Q: What does PBE give for WMo6 (R-3) (-1% biaxial strain in the (0001) plane)?
A: The DOS within ~0.2 eV of E_F is 0.597 states/eV per atom.

Q: What does r2SCAN give for W7Co (Cmmm)?
A: The DOS within ~0.2 eV of E_F is 0.493 states/eV per atom, the spin polarization ratio near the Fermi energy is 15.12 % and the largest on-site spin moment is 1.847 μB.

Q: What does LDA give for D0a MoNi3?
A: The DOS within ~0.2 eV of E_F is 0.781 states/eV per atom.

Task: estimate the PBE+D3(BJ) result for TaMoS4 (Pm) (-1.2% biaxial strain in the (001) plane).
Answer: DOS within ~0.2 eV of E_F 0.458 states/eV per atom, energy relative to the unstrained structure 4.664 meV per atom and mean biaxial stress (tension positive) -3.295 GPa

Task: estimate the rSCAN result for Fe4N (P-43m).
Answer: DOS within ~0.2 eV of E_F 1.149 states/eV per atom

Q: What does LDA give for CaTiB4C4 (P4/m) (-1% biaxial strain parallel to (001))?
A: The DOS within ~0.2 eV of E_F is 0.135 states/eV per atom.

Task: estimate the PBEsol result for CuGaBTe4 (I-4) (uniaxial [001] strain of -3%).
Answer: DOS within ~0.2 eV of E_F 0.415 states/eV per atom

Task: estimate the LDA result for Ti3CN2 (I4/mmm).
Answer: DOS within ~0.2 eV of E_F 0.343 states/eV per atom

Task: estimate the LDA result for Co2PCl (R3m) (remark: doubtful: it relaxed to a cell whose proportions differ from the given one's by over 8%).
Answer: DOS within ~0.2 eV of E_F 0.591 states/eV per atom, Fermi-surface average of v_F 2.674 10⁵ m/s, spin polarization ratio near the Fermi energy -45.79 % and largest on-site spin moment 1.169 μB

Task: estimate the revTPSS result for W2MoCrN4 (P3m1) (+1% biaxial strain parallel to (10-10)) (remark: doubtful).
Answer: DOS within ~0.2 eV of E_F 0.458 states/eV per atom

Q: What does PBE give for a 2D sheet of TaNb2S6?
A: The DOS within ~0.2 eV of E_F is 0.505 states/eV per atom.

Q: What does WC give for RuCoNi (P3m1) (+1% biaxial strain parallel to (0001))?
A: The DOS within ~0.2 eV of E_F is 1.450 states/eV per atom, the Fermi-surface average of v_F is 2.963 10⁵ m/s, the spin polarization ratio near the Fermi energy is -19.27 % and the largest on-site spin moment is 1.365 μB.